Computed values

rVV10 gives SnS$_2$ (space group R$\bar{3}$m, rhombohedral) (+3% uniaxial strain along [1-100]) an E(ε) − E(0) of 6.330 meV per atom and a tension-positive uniaxial stress of 2.820 GPa. PET-OMat-S (machine-learned potential) gives C15 NbCr$_2$ (space group Fd$\bar{3}$m, cubic) (+1.2% uniaxial strain along [110]) an E(ε) − E(0) of 0.998 meV per atom and a tension-positive uniaxial stress of 1.922 GPa. r²SCAN predicts that rhombohedral Zn2CsBO3Cl2 (space group No. 155) (biaxially strained by -1.5% in the (0001) plane) has an E(ε) − E(0) of 3.139 meV per atom and a ⟨σ$_∥$⟩ (tension positive) of -1.435 GPa. r²SCAN gives CoPd$_3$ (space group P4/mmm, tetragonal) (+1% biaxial strain in the (001) plane) (remark: doubtful) an E(ε) − E(0) of 1.795 meV per atom. optB88-vdW gives MgPb$_2$I$_6$ (space group C2/m, monoclinic) (-1.5% uniaxial strain along [010]) an E(ε) − E(0) of 0.754 meV per atom and a tension-positive uniaxial stress of -0.376 GPa. PBEsol predicts that ordered Ga$_{0.25}$Al$_{0.75}$N (space group R$\bar{3}$m, rhombohedral) (-1.5% uniaxial strain along [1-100]) has an E(ε) − E(0) of 3.220 meV per atom and a tension-positive uniaxial stress of -8.005 GPa. r²SCAN gives α-quartz SiO2 (space group P3221) (+1% biaxial strain in the (0001) plane) an E(ε) − E(0) of 0.679 meV per atom and a ⟨σ$_∥$⟩ (tension positive) of 0.859 GPa. optB88-vdW gives Ba$_3$HfZrTiO$_9$ (space group P3m1, trigonal) (+1% biaxial strain in the (0001) plane) an E(ε) − E(0) of 2.961 meV per atom and a ⟨σ$_∥$⟩ (tension positive) of 3.281 GPa. PBEsol gives NaCl-type GaN (-1% uniaxial strain along [001]) an E(ε) − E(0) of 0.771 meV per atom and a tension-positive uniaxial stress of -2.530 GPa. PBEsol predicts that CdHgZn$_2$S$_4$ (space group P$\bar{4}$2m, tetragonal) (+5.4% shear strain between [110] and [001]) has an E(ε) − E(0) of 6.724 meV per atom and a stress in shear of 1.822 GPa. SevenNet-l3i5 (machine-learned potential) gives BaAg$_2$SiS$_2$Te$_2$ (space group C2, monoclinic) (+2.4% biaxial strain in the (001) plane) an E(ε) − E(0) of 3.336 meV per atom and a ⟨σ$_∥$⟩ (tension positive) of 0.763 GPa. SevenNet-0+D3(BJ) (machine-learned potential) predicts that Be$_2$Sn$_2$P$_3$As (space group C2, monoclinic) (-1.2% biaxial strain in the (001) plane) has an E(ε) − E(0) of 1.774 meV per atom and a ⟨σ$_∥$⟩ (tension positive) of -1.179 GPa. SevenNet-l3i5 (machine-learned potential) gives Y$_2$O$_2$Te (space group I4/mmm, tetragonal) (-0.8% uniaxial strain along [100]) an E(ε) − E(0) of 0.521 meV per atom and a tension-positive uniaxial stress of -1.054 GPa. PET-MAD-S 1.6 (machine-learned potential) gives ZrGeO$_4$ (space group I4$_1$/a, tetragonal) (+1.5% biaxial strain in the (001) plane, other dimensions held) an E(ε) − E(0) of 8.198 meV per atom and a ⟨σ$_∥$⟩ (tension positive) of 8.095 GPa. r²SCAN gives Ag$_3$TiF$_7$ (space group R3m, rhombohedral) (-2% uniaxial strain along [11-20]) an E(ε) − E(0) of 0.837 meV per atom and a tension-positive uniaxial stress of -1.044 GPa. PET-OMAD-S (machine-learned potential) gives B-type Sc2O3 (space group C2/m) (-1.5% uniaxial strain along [001]) an E(ε) − E(0) of 2.332 meV per atom and a tension-positive uniaxial stress of -4.559 GPa. r²SCAN+D3(BJ) predicts that Sb$_4$Se$_3$ (space group R$\bar{3}$m, rhombohedral) (-2% uniaxial strain along [1-100]) has an E(ε) − E(0) of 2.156 meV per atom and a tension-positive uniaxial stress of -1.208 GPa. r²SCAN+rVV10 predicts that rhombohedral LiNbO$_3$ (space group R3c, rhombohedral) (-0.5% biaxial strain in the (0001) plane) has an E(ε) − E(0) of 0.388 meV per atom and a ⟨σ$_∥$⟩ (tension positive) of -1.202 GPa. GFN1-xTB (tight binding) predicts that Ge2Sn5Si (space group Cmm2) (+3% biaxial strain in the (001) plane) (remark: doubtful: it relaxed to a cell whose proportions differ from the given one's by over 8%) has an E(ε) − E(0) of 7.554 meV per atom and a ⟨σ$_∥$⟩ (tension positive) of 1.210 GPa. bond-order (force field) predicts that Cd2Zn3Te5 (space group I-4m2) (+3.6% shear strain between [100] and [001]) has an E(ε) − E(0) of 3.397 meV per atom and a stress in shear of 0.999 GPa. r²SCAN gives chalcopyrite CdSiAs$_2$ (+3% shear strain between [110] and [001]) an E(ε) − E(0) of 3.198 meV per atom and a stress in shear of 1.425 GPa. TPSS gives Al$_4$N$_3$P (space group Pm, monoclinic) (+3% biaxial strain in the (001) plane) an E(ε) − E(0) of 19.57 meV per atom and a ⟨σ$_∥$⟩ (tension positive) of 8.140 GPa. CHGNet 0.3.0 (machine-learned potential) gives AuAg$_2$ (space group C2/m, monoclinic) (-2.25% biaxial strain in the (001) plane) an E(ε) − E(0) of 4.560 meV per atom and a ⟨σ$_∥$⟩ (tension positive) of -1.934 GPa. PET-OMat-S+D3(BJ) (machine-learned potential) gives ZrS$_3$ (space group P2$_1$/m, monoclinic) (-3.6% biaxial strain in the (001) plane) an E(ε) − E(0) of 24.08 meV per atom and a ⟨σ$_∥$⟩ (tension positive) of -5.536 GPa.